At the TASK level, an N dangling bond (backed by two Si and one Ga) with Se in place of the N near the interface of Si3N4 on the polar faces of Al0.25Ga0.75N (1.3 Å into the amorphous Si3N4 from interface 1, the metal face, (0001), of Al0.25Ga0.75N against Si3N4) (remark: one site in one model; one charge is only metastable; the glass itself may hold the carrier; the defect moves or rebonds away from this site; the same calculation in HSE06 missed its lab check) shows an ε(+2/+1) − E_VBM, Al0.25Ga0.75N of 0.73 eV and an ε(+2/0) − E_VBM, Al0.25Ga0.75N of 0.65 eV.

At the HSE06 level, a gallium vacancy near the interface of SiO2 with the two polar faces of Al0.25Ga0.75N (1.2-Å depth in Al0.25Ga0.75N relative to interface 2, (000-1) (N-polar) Al0.25Ga0.75N face adjoining SiO2, bonded to 4 N atoms) (remark: one site in one model; a metastable level; the defect moves or rebonds away from this site; this method missed its lab check) shows an ε(-1/-2) − E_VBM, Al0.25Ga0.75N of 1.88 eV, a (-1/-2) charge transition level below the CBM of Al0.25Ga0.75N of 1.84 eV, a defect level (-1/-2) above E_V of a-SiO2 of 2.77 eV and a separation between the amorphous SiO2 conduction-band edge and the -1/-2 trap level, E_C − E_t of 4.71 eV.

At the r²SCAN level, an O interstitial near the Al2O3/Al0.25Ga0.75N(0001) interface (5.4 Å into the Al0.25Ga0.75N from interface 2, the N face, (000-1), of Al0.25Ga0.75N against Al2O3, bonded to 2 Al + 2 Ga at charge +2, bonded to 2 Al + 1 N at charge 0) (remark: one site in one model; a metastable level in HSE06; includes a wider rearrangement of the stack; the defect moves or rebonds away from this site; the same calculation in HSE06 missed its lab check) shows an ε(+2/+1) − E_VBM, Al0.25Ga0.75N of 0.97 eV and an ε(+1/0) − E_VBM, Al0.25Ga0.75N of 0.76 eV.